First-principles data

Q: What does r2SCAN+rVV10 shifted to the HSE06 gap give for trigonal CsCaTmCl6 (P312)?
A: The long-wavelength index of refraction is 1.60, the ion-clamped dielectric constant is 2.56, the refractive index at a wavelength of 589 nm is 1.62, the birefringence in the long-wavelength limit is 0.003, the birefringence at 589 nm is 0.003 and the Vd is 46.

Task: estimate the r2SCAN shifted to the HSE06 gap result for K2Zn2TeO6 (C2/m).
Answer: index of refraction at 589 nm for light polarized perpendicular to the ab-plane 1.74, index of refraction along a at a wavelength of 589 nm 1.81 and nb(589 nm) 1.81

Task: estimate the r2SCAN+rVV10 result for monoclinic Pb4SBr6 (Cm).
Answer: formation energy -0.96 eV per atom

Task: estimate the HSE06 hybrid DFT result for Y2TeS2 (Immm).
Answer: computed E_gap 2.57 eV

Task: estimate the r2SCAN meta-GGA result for tetragonal MnPt2Au (P4/mmm).
Answer: D(EF) with spin-orbit interaction 0.42 per eV per atom

Task: estimate the r2SCAN meta-GGA result for monoclinic KBiP4O12 (P21).
Answer: VB1–VB2 splitting 0.02 eV

Q: What does r2SCAN+rVV10 give for monoclinic Cs2CuCl3 (C2/c)?
A: The effective mass of electrons is 0.43 m_e.

Task: estimate the r2SCAN meta-GGA result for tetragonal Y2Ru5SnB2 (P4/mbm).
Answer: average Bader charge of Y 1.64 e, average Bader charge of Ru -0.56 e, average Bader charge of Sn 0.24 e and average Bader charge of B -0.37 e

Q: What does r2SCAN meta-GGA give for orthorhombic V3SnN (Cmcm)?
A: The average Bader charge of V is 0.94 e, the average Bader charge of Sn is -1.01 e and the average Bader charge of N is -1.82 e.

Q: What does r2SCAN meta-GGA give for YCu4P3 (P4/mmm)?
A: The plasma frequency is 3.21 eV, the Fermi velocity vF (rms) is 6.17 ×10⁵ m/s, the ρλ is 30.8 ×10⁻¹⁶ Ω m², the minimum plasma energy ħω_p is 2.96 eV, the largest principal plasma frequency is 3.33 eV and the ρλ product along the best axis is 29.7 ×10⁻¹⁶ Ω m².

Q: What does r2SCAN shifted to the HSE06 gap give for Li2LaYSe4 (P2/m)?
A: The refractive index at 589 nm normal to the bc plane is 2.56, the nb(589 nm) is 2.69 and the RI at 589 nm (along c) is 2.69.

Q: What does r2SCAN meta-GGA give for orthorhombic Dy2Tl (Pmmn)?
A: The plasma frequency is 1.95 eV, the Fermi velocity vF (rms) is 3.01 ×10⁵ m/s, the ρλ is 41.5 ×10⁻¹⁶ Ω m², the minimum plasma energy ħω_p is 1.83 eV, the largest principal plasma frequency is 2.03 eV and the ρλ product along the best axis is 38.8 ×10⁻¹⁶ Ω m².

Q: What does r2SCAN meta-GGA give for Sr2MgPt3Zn4 (P-4m2)?
A: The absolute value of the nuclear quadrupole coupling constant of magnesium is 3.08 MHz and the frequency of the uppermost Mg NQR line is 0.924 MHz.

Task: estimate the r2SCAN meta-GGA result for monoclinic NaInF3 (C2/m).
Answer: cell volume per atom 15.7 Å^3/atom

Task: estimate the r2SCAN+U result for orthorhombic GeVO4 (Cmmm).
Answer: elastic shear modulus 146 GPa, elastic modulus 370 GPa, Poisson ratio (ν) 0.26, ρ_calc 5.43 g/cm³, bulk modulus B 261 GPa and A^U 0.97

Task: estimate the r2SCAN meta-GGA result for Mn3CoRh2As3 (Amm2).
Answer: logarithmic volume derivative of the magnetic moment 1.07 and bulk modulus B 123 GPa